(11-20)-oriented AlScN2 surface (P3m1), 10.0-Å-thick slab / DFT (PBEsol) / EA: 2.08 eV
Ge2SSe (P21/m), two-dimensional crystal, 1 ML / r2SCAN+rVV10 / EA: 3.28 eV
(10-10)-oriented InAl5N6 surface (P31m), 4.8-Å-thick slab / r2SCAN meta-GGA / EA: 3.70 eV
Sc2Ge2Se5 (P-3m1), two-dimensional crystal, 2-layer stack / rev-vdW-DF2 / EA: 5.10 eV
CdTe, thin film exposing the (110) face, ~12 Å thick, outermost Te replaced by Se / r2SCAN meta-GGA / EA: 4.31 eV
(11-20)-oriented PdBeF6 surface (R-3), 4.8-Å-thick slab / DFT-LDA / EA: 9.03 eV
1T-SnSe2 (P-3m1), sheet, 4 layers / PBEsol+D3(BJ)+SOC / EA: 5.34 eV; vs measured: SnSe2 (P-3m1): electron affinity 5.18 eV (n-type)
(001)-oriented alpha-cristobalite GeO2 surface (P41212), 9.1-Å-thick slab / LAK / EA: 5.90 eV